Simulation summary

We ran r2SCAN + T-matrix and Boltzmann transport on vanadium substituting for silicon in 4H-carborundum (4H polytype, quasi-cubic (k) Si site, charge +1, no free-carrier scattering, 1e20 defects/cm³) (remark: this method missed its lab check on dopants that give free carriers; the defect's scattering is probably a little low) and found that its lattice thermal conductivity perpendicular to the c axis at 300 K is 262 W/m·K and its lattice thermal conductivity along the c axis at 300 K is 224 W/m·K. When In on Al's site in wurtzite AlN (P63mc) (neutral, 1e20 defects/cm³, averaged over directions) is calculated with HSE06 (partly with r2SCAN force constants) + T-matrix and Boltzmann transport (remark: the same calculation in r2SCAN missed its lab check), the κ<sub>L</sub> (300 K, defect mass perturbation only) is 143 W/m·K and the κ<sub>lat</sub> at 300 K with the defect modeled as a pure force-constant perturbation is 257 W/m·K. We ran PBEsol (partly with r2SCAN force constants) + T-matrix and Boltzmann transport on an Au<sub>Mg</sub> center in magnesium monoxide (Fm-3m, No. 225) (charge -1, no free-carrier scattering, 1e20 defects/cm³) (remark: the same calculation in r2SCAN missed its lab check on dopants that give free carriers; may not be converged in the phonon mesh) and found that its κ<sub>L</sub> (300 K, defect mass perturbation only) is 41.9 W/m·K. When a Si<sub>Zn</sub> center in IGZO (R3m, No. 160) (ordered model, charge +2, no free-carrier scattering, 1e20 defects/cm³) is calculated with HSE06 (partly with r2SCAN force constants) + T-matrix and Boltzmann transport (remark: the same calculation in r2SCAN missed its lab check on dopants that give free carriers; the defect's scattering is probably a little low; the real, disordered material conducts heat much less well), the lattice thermal conductivity perpendicular to the c axis at 300 K is 19.7 W/m·K and the lattice thermal conductivity along the c axis at 300 K is 13.2 W/m·K. We ran r2SCAN + T-matrix and Boltzmann transport on a Nb<sub>In</sub> center in zinc-blende indium monophosphide (F-43m, No. 216) (charge +2, no free-carrier scattering, 1e20 defects/cm³) (remark: this method missed its lab check on dopants that give free carriers; the defect's scattering is probably a little low) and found that its κ<sub>lat</sub> at 300 K with the defect modeled as a pure force-constant perturbation is 25.3 W/m·K. We ran HSE06 (partly with r2SCAN force constants) + T-matrix and Boltzmann transport on a Hf<sub>Zn</sub> center in zincite (zinc monoxide) (charge +2, no free-carrier scattering, averaged over directions) (remark: the same calculation in r2SCAN missed its lab check on dopants that give free carriers; the defect's scattering is probably a little low; the change in the bonds probably reaches beyond the atoms calculated) and found that its phonon thermal conductivity at 300 K and a defect density of 1 × 10¹⁷ cm⁻³ is 54.0 W/m·K, its phonon heat conductivity for 1 × 10¹⁸ defects per cubic centimetre at 300 K is 52.8 W/m·K, its lattice thermal conductivity at 300 K for a defect concentration of 1 × 10¹⁹ cm⁻³ is 46.5 W/m·K, its 300 K lattice thermal conductivity at a defect density of 1E20 cm-3 is 27.9 W/m·K and its lattice thermal conductivity (LTC) with 1 × 10^21 defects/cm^3 at T = 300 K is 10.0 W/m·K. When a C<sub>Be</sub> center in bromellite (beryllium monoxide) (charge +2, no free-carrier scattering, 1e20 defects/cm³, averaged over directions) is calculated with r2SCAN + T-matrix and Boltzmann transport (remark: this method missed its lab check on dopants that give free carriers; the defect's scattering is probably a little low), the lattice thermal conductivity at 300 K with a boundary scattering length of 20 nm is 39.5 W/m·K, the lattice thermal conductivity at 300 K with a boundary scattering length of 100 nm is 81.2 W/m·K and the lattice thermal conductivity at 300 K with a boundary scattering length of 1000 nm is 136 W/m·K. When a B<sub>Ge</sub> center in zinc-blende Ge<sub>0.5</sub>Si<sub>0.5</sub> (F-43m, No. 216) (ordered model, charge -1, no free-carrier scattering, 1e20 defects/cm³) is calculated with r2SCAN + T-matrix and Boltzmann transport (remark: this method missed its lab check on dopants that give free carriers; the real, disordered material conducts heat much less well), the lattice thermal conductivity at 300 K with a boundary scattering length of 20 nm is 8.07 W/m·K, the lattice thermal conductivity at 300 K with a boundary scattering length of 100 nm is 18.3 W/m·K and the lattice thermal conductivity at 300 K with a boundary scattering length of 1000 nm is 41.1 W/m·K. When a H<sub>i</sub> center in wurtzite indium mononitride (charge +1, no free-carrier scattering, 1e20 defects/cm³) is calculated with HSE06 (partly with r2SCAN force constants) + T-matrix and Boltzmann transport (remark: the same calculation in r2SCAN missed its lab check on dopants that give free carriers; the defect's scattering is probably a little low; from a small supercell, whose images affect the defect strongly; rough, as an atom is too loosely held to be harmonic), the lattice thermal conductivity perpendicular to the c axis at 300 K is 66.1 W/m·K and the lattice thermal conductivity along the c axis at 300 K is 73.5 W/m·K. We ran HSE06 (partly with r2SCAN force constants) + T-matrix and Boltzmann transport on a Sb<sub>C</sub> center in carbon (Fd-3m, No. 227) (charge +1, no free-carrier scattering, 1e20 defects/cm³) (remark: the same calculation in r2SCAN missed its lab check on dopants that give free carriers; from a small supercell, whose images affect the defect strongly) and found that its κ<sub>L</sub> (300 K, defect mass perturbation only) is 563 W/m·K and its κ<sub>lat</sub> at 300 K with the defect modeled as a pure force-constant perturbation is 1040 W/m·K. We ran HSE06 (partly with r2SCAN force constants) + T-matrix and Boltzmann transport on H on Sb's site in AlSb (F-43m) (charge -2, H relaxed off the site, like an interstitial beside a vacancy, no free-carrier scattering) (remark: the same calculation in r2SCAN missed its lab check on dopants that give free carriers; the defect's scattering is probably a little low; rough, as it's largely extrapolated to long waves; from a small supercell, whose images affect the defect strongly; rough, as an atom is too loosely held to be harmonic) and found that its lattice thermal conductivity (LTC) with 1 × 10^21 defects/cm^3 at T = 300 K is 1.56 W/m·K. When a H<sub>i</sub> center in wurtzite gallium mononitride (P6<sub>3</sub>mc, No. 186) (charge -1, no free-carrier scattering, 1e20 defects/cm³) is calculated with PBEsol (partly with r2SCAN force constants) + T-matrix and Boltzmann transport (remark: the same calculation in r2SCAN missed its lab check on dopants that give free carriers; the defect's scattering is probably a little low), the lattice thermal conductivity perpendicular to the c axis at 300 K is 149 W/m·K and the lattice thermal conductivity along the c axis at 300 K is 153 W/m·K. When a C<sub>O</sub> center in monoclinic hafnium dioxide (threefold O site, charge +4, C relaxed off the site, like an interstitial beside a vacancy, no free-carrier scattering, 1e20 defects/cm³, averaged over directions) is calculated with HSE06 (partly with r2SCAN force constants) + T-matrix and Boltzmann transport (remark: the same calculation in r2SCAN missed its lab check on dopants that give free carriers; the defect's scattering is probably a little low; the host's anharmonic force constants fit less well than usual), the lattice thermal conductivity at 300 K with a boundary scattering length of 20 nm is 4.12 W/m·K, the lattice thermal conductivity at 300 K with a boundary scattering length of 100 nm is 5.81 W/m·K and the lattice thermal conductivity at 300 K with a boundary scattering length of 1000 nm is 7.87 W/m·K. When Ta on Si's site in beta-Si3N4 (P63/m) (charge +1, no free-carrier scattering, 1e20 defects/cm³, averaged over directions) is calculated with PBEsol (partly with r2SCAN force constants) + T-matrix and Boltzmann transport (remark: the same calculation in r2SCAN missed its lab check on dopants that give free carriers; this method makes the pure crystal's conductivity far too high), the κ<sub>L</sub> (300 K, defect mass perturbation only) is 58.9 W/m·K. When Na on Ga's site in zinc-blende GaAs (F-43m) (charge -2, no free-carrier scattering, 1e20 defects/cm³) is calculated with PBEsol (partly with r2SCAN force constants) + T-matrix and Boltzmann transport (remark: the same calculation in r2SCAN missed its lab check on dopants that give free carriers; the defect's scattering is probably a little low; rough, as an atom is too loosely held to be harmonic), the lattice thermal conductivity at 300 K with a boundary scattering length of 20 nm is 4.53 W/m·K, the lattice thermal conductivity at 300 K with a boundary scattering length of 100 nm is 7.87 W/m·K and the lattice thermal conductivity at 300 K with a boundary scattering length of 1000 nm is 11.5 W/m·K. When a Cd<sub>Ge</sub> center in germanium-I (charge -2, no free-carrier scattering, 1e20 defects/cm³) is calculated with r2SCAN + T-matrix and Boltzmann transport (remark: this method missed its lab check on dopants that give free carriers), the lattice thermal conductivity at 300 K with a boundary scattering length of 20 nm is 6.55 W/m·K, the lattice thermal conductivity at 300 K with a boundary scattering length of 100 nm is 12.3 W/m·K and the lattice thermal conductivity at 300 K with a boundary scattering length of 1000 nm is 20.3 W/m·K. We ran PBEsol (partly with r2SCAN force constants) + T-matrix and Boltzmann transport on Ta on Si's site in diamond cubic Si (Fd-3m) (charge +1, Ta relaxed off the site, no free-carrier scattering, 1e20 defects/cm³) (remark: the same calculation in r2SCAN missed its lab check on dopants that give free carriers; from a small supercell, whose images affect the defect strongly) and found that its lattice thermal conductivity at 300 K with a boundary scattering length of 20 nm is 9.61 W/m·K, its lattice thermal conductivity at 300 K with a boundary scattering length of 100 nm is 15.0 W/m·K and its lattice thermal conductivity at 300 K with a boundary scattering length of 1000 nm is 20.2 W/m·K. We ran PBEsol (partly with r2SCAN force constants) + T-matrix and Boltzmann transport on a Sb<sub>Al</sub> center in zinc-blende aluminium arsenide (F-43m, No. 216) (neutral, 1e20 defects/cm³) (remark: the same calculation in r2SCAN missed its lab check; from a small supercell, whose images affect the defect strongly) and found that its lattice thermal conductivity at 300 K with a boundary scattering length of 20 nm is 5.67 W/m·K, its lattice thermal conductivity at 300 K with a boundary scattering length of 100 nm is 10.3 W/m·K and its lattice thermal conductivity at 300 K with a boundary scattering length of 1000 nm is 14.9 W/m·K. When F on P's site in zinc-blende GaP (F-43m) (charge +2, F relaxed off the site, no free-carrier scattering, 1e20 defects/cm³) is calculated with r2SCAN + T-matrix and Boltzmann transport (remark: this method missed its lab check on dopants that give free carriers), the κ<sub>L</sub> (300 K, defect mass perturbation only) is 101 W/m·K. When an Y<sub>Al</sub> center in sapphire (aluminium oxide) (neutral, 1e20 defects/cm³, averaged over directions) is calculated with r2SCAN + T-matrix and Boltzmann transport (remark: this method missed its lab check), the κ<sub>L</sub> (300 K, defect mass perturbation only) is 32.3 W/m·K and the κ<sub>lat</sub> at 300 K with the defect modeled as a pure force-constant perturbation is 31.4 W/m·K. We ran PBEsol (partly with r2SCAN force constants) + T-matrix and Boltzmann transport on a Na<sub>i</sub> center in cubic boron monoarsenide (charge +1, no free-carrier scattering) (remark: the same calculation in r2SCAN missed its lab check on dopants that give free carriers) and found that its phonon thermal conductivity at 300 K and a defect density of 1 × 10¹⁷ cm⁻³ is 1230 W/m·K, its phonon heat conductivity for 1 × 10¹⁸ defects per cubic centimetre at 300 K is 1050 W/m·K, its lattice thermal conductivity at 300 K for a defect concentration of 1 × 10¹⁹ cm⁻³ is 511 W/m·K, its 300 K lattice thermal conductivity at a defect density of 1E20 cm-3 is 171 W/m·K and its lattice thermal conductivity (LTC) with 1 × 10^21 defects/cm^3 at T = 300 K is 71.5 W/m·K. When a Cl<sub>O</sub> center in beta-gallia (threefold (two octahedral Ga neighbors) O site, charge +1, no free-carrier scattering, averaged over directions) is calculated with r2SCAN + T-matrix and Boltzmann transport (remark: this method missed its lab check on dopants that give free carriers; the defect's scattering is probably a little low), the phonon thermal conductivity at 300 K and a defect density of 1 × 10¹⁷ cm⁻³ is 18.7 W/m·K, the phonon heat conductivity for 1 × 10¹⁸ defects per cubic centimetre at 300 K is 18.7 W/m·K, the lattice thermal conductivity at 300 K for a defect concentration of 1 × 10¹⁹ cm⁻³ is 18.5 W/m·K, the 300 K lattice thermal conductivity at a defect density of 1E20 cm-3 is 16.7 W/m·K and the lattice thermal conductivity (LTC) with 1 × 10^21 defects/cm^3 at T = 300 K is 11.0 W/m·K. When a F<sub>i</sub> center in ZB indium monoarsenide (charge -1, no free-carrier scattering) is calculated with r2SCAN + T-matrix and Boltzmann transport (remark: this method missed its lab check on dopants that give free carriers; the defect's scattering is probably a little low; the host's gap nearly or wholly closes in this functional), the phonon thermal conductivity at 300 K and a defect density of 1 × 10¹⁷ cm⁻³ is 24.2 W/m·K, the phonon heat conductivity for 1 × 10¹⁸ defects per cubic centimetre at 300 K is 24.0 W/m·K, the lattice thermal conductivity at 300 K for a defect concentration of 1 × 10¹⁹ cm⁻³ is 22.6 W/m·K, the 300 K lattice thermal conductivity at a defect density of 1E20 cm-3 is 16.7 W/m·K and the lattice thermal conductivity (LTC) with 1 × 10^21 defects/cm^3 at T = 300 K is 8.39 W/m·K. When Si on P's site in zinc-blende AlP (F-43m) (charge -1, no free-carrier scattering) is calculated with HSE06 (partly with r2SCAN force constants) + T-matrix and Boltzmann transport (remark: the same calculation in r2SCAN missed its lab check on dopants that give free carriers; the defect's scattering is probably a little low; the change in the bonds probably reaches beyond the atoms calculated), the phonon thermal conductivity at 300 K and a defect density of 1 × 10¹⁷ cm⁻³ is 105 W/m·K, the phonon heat conductivity for 1 × 10¹⁸ defects per cubic centimetre at 300 K is 105 W/m·K, the lattice thermal conductivity at 300 K for a defect concentration of 1 × 10¹⁹ cm⁻³ is 103 W/m·K, the 300 K lattice thermal conductivity at a defect density of 1E20 cm-3 is 90.4 W/m·K and the lattice thermal conductivity (LTC) with 1 × 10^21 defects/cm^3 at T = 300 K is 56.3 W/m·K. When an Al<sub>In</sub> center in cubic indium sesquioxide (S6-symmetric In site, charge +2, no free-carrier scattering, 1e20 defects/cm³) is calculated with PBEsol (partly with r2SCAN force constants) + T-matrix and Boltzmann transport (remark: the same calculation in r2SCAN missed its lab check on dopants that give free carriers; the defect's scattering is probably a little low; rough, as an atom is too loosely held to be harmonic), the κ<sub>lat</sub> at 300 K with the defect modeled as a pure force-constant perturbation is 9.19 W/m·K.